CaSn0.5Ge0.5 (No. 63), configurationally random alloy / DFT-r2SCAN / formation energy -0.73 eV/atom
HgTe0.119Se0.881 (No. 154), configurationally random alloy / r²SCAN+rVV10 / formation energy -0.24 eV/atom
B0.933Pd0.067N (P63/mmc), random alloy / r²SCAN+rVV10 (remark: The cell didn't keep the structure that is given, since its atoms moved up to 1.4 Å from their sites and it was strained by 8%, so its values are those of a distorted form) / formation energy -1.14 eV/atom
cubic Ti4Mn2N (No. 227) / DFT-r2SCAN / formation energy -0.66 eV/atom
monoclinic TlAgGeBr4 (No. 11) / r²SCAN+rVV10 / formation energy -0.61 eV/atom
rhombohedral SrMo6S8 (No. 148) / DFT-r2SCAN / formation energy -1.05 eV/atom
monoclinic KSn2Br6 (No. 12) / r²SCAN+rVV10 / formation energy -1.01 eV/atom
BaGe0.75Si0.25O3 (No. 19), configurationally random alloy / DFT-r2SCAN / formation energy -2.67 eV/atom